DFT results

formula; space group; system; method; remark; electron affinity [eV]
Ca2SrTe3; Immm; (001) facet, film thickness 13.6 Å; DFT-LDA; -; 3.44
Zn4CdMgO6; C2/m; (100) facet, film thickness 13.0 Å; r2SCAN meta-GGA; -; 4.26
hexagonal HoH3O3; -; (0001) facet, film thickness 3.5 Å; mTASK; -; 1.21
ReCsF6; R-3; (11-20) facet, film thickness 8.0 Å; r2SCAN meta-GGA; -; 5.52
AgAsO3; C2/m; (110) facet, film thickness 4.1 Å; DFT-LDA; -; 5.09
GaAuSe2; I-42m; (101) facet, film thickness 10.3 Å; HSE06 hybrid DFT; -; 3.92
AuBa2Sb; -; slab cut parallel to the (110) plane, ≈12-Å-thick layer with the outermost Sb substituted by As, indices in the ordered crystal's lattice basis; HSE06 hybrid DFT; -; 2.20
Na3Sr3Sb2Bi; P-62m; (10-10) facet, film thickness 14.2 Å; GGA-PBEsol; -; 2.42
magnesium orthovanadate; R-3m; (0001) facet, film thickness 4.6 Å; TASK; -; 2.29
GeAs2Te4; R-3m; 2D form, 2-layer stack; HSE06 hybrid DFT; -; 4.19
CaMg2PBi; P3m1; (11-20) facet, film thickness 8.9 Å; HISS; -; 3.05
barium triselenide; Cmcm; (001) facet, film thickness 5.8 Å; GGA-PBEsol; -; 4.02
Au2TlRbI4; I222; (001) facet, film thickness 4.3 Å; optB88-vdW; -; 2.38
Cd2BaCs2O4; C2/m; (010) facet, film thickness 5.9 Å; SCAN+rVV10; -; 1.68
Sn2CdPbTe4; C2/m; (010) facet, film thickness 8.8 Å; rev-vdW-DF2; -; 4.19
InGa3Te2Se2; Cm; sheet, 1 layer; rev-vdW-DF2; doubtful; 4.74
SnSr2I6; C2/m; 2D form, layer count 1; HSE06+D3; -; 3.41
TlFrCl3; -; slab cut parallel to the (110) plane, ~8 Å thick; mBEEF; -; 4.66
MoWS3Se; -; 2D form; mTASK; doubtful; 3.90
Cs2LiIrBr6; P-3m1; (11-20) surface, 14.9 Å film; HISS; -; 2.97
cesium ozonide; P2_1/c; (100) facet, film thickness 11.6 Å; r2SCAN meta-GGA; -; 3.60
NbRbCl6; R-3; (11-20) facet, film thickness 4.7 Å; r2SCAN meta-GGA; -; 5.10
MgCs2I4; I4/mmm; (100) facet, film thickness 14.5 Å; HSE03; -; 2.59
BaVSn2F8; P-1; (010) surface, 5.5 Å film; HISS; -; 1.78